compound  symmetry  method  result
ScMnRu2  P4/mmm  r2SCAN  NN Mn–Ru separation 2.68 Å; NN Sc–Ru separation 2.68 Å
C5H5CuN3O6  C2/c  r2SCAN+rVV10  NN O–H separation 0.98 Å; NN C–H separation 1.08 Å; NN C–O separation 1.23 Å; NN O–N separation 1.23 Å; NN C–N separation 1.33 Å; NN Cu–O separation 1.97 Å
Ca2O(OH)2  P-3m1  r2SCAN+rVV10  NN O–H separation 0.96 Å; NN Ca–O separation 2.32 Å
Mg17RhZn11  Cm  r2SCAN  NN Rh–Zn separation 2.54 Å; Zn–Zn nearest-neighbor distance 2.57 Å; NN Mg–Rh separation 2.74 Å; NN Mg–Zn separation 2.76 Å; Mg–Mg nearest-neighbor distance 2.90 Å